DFT results

Calculations on Ba2RhPd3Ge4 (space group P-4m2) with r2SCAN yield a ΔEf of -0.7 eV per atom.
Calculations on trigonal Sr2RaSb2 (space group #164) with r2SCAN+rVV10 yield a ⟨q_Bader⟩(Ra) of 1.36 e, a ⟨q_Bader⟩(Sr) of 1.37 e and a ⟨q_Bader⟩(Sb) of -2.05 e.
With r2SCAN, we obtain for rhombohedral Be2BO3I (space group #167) a ΔEf of -2.4 eV per atom.
Calculations on tetragonal Pd5ZrSb (space group #123) with r2SCAN yield a closest Pd–Sb contact distance of 2.70 Å, a minimum Pd–Pd interatomic distance of 2.82 Å and a closest Zr–Pd contact distance of 2.82 Å.
Calculations on CsTl2SbCl6 (space group R3) with r2SCAN+rVV10 yield a density of states effective mass for electrons of 1.7 m₀, a conduction-band effective DOS at 300 K of 5.5e+19 cm⁻³, an energy separation to the next conduction band of 0.62 eV, a hole effective mass mh* of 2.2 m₀, a density of states effective mass of holes of 2.8 m₀ and an effective DOS Nv (T = 300 K) of 1.2e+20 cm⁻³.
With r2SCAN+U, we obtain for Cu2Fe3Sb(PO4)6 (space group P1) an abs(m_spin) on Cu (SOC) of 0.72 μB, an abs(m_spin) on Fe (SOC) of 4.01 μB and a total spin magnetic moment with spin-orbit coupling of 5.00 μB per formula unit.
With r2SCAN, we obtain for cubic AgPd4Ca (space group #216) a 3d-projected local density of states at the Fermi level per eV per calcium atom of 0.22, a 4d-projected local density of states at the Fermi level per eV per palladium atom of 0.62 and a 4d-projected local density of states at the Fermi level per eV per silver atom of 0.026.
Calculations on monoclinic Pt3NiY4 (space group #6) with r2SCAN yield a product of resistivity and electron mean free path along the least favourable axis of 25.0 ×10⁻¹⁶ Ω m².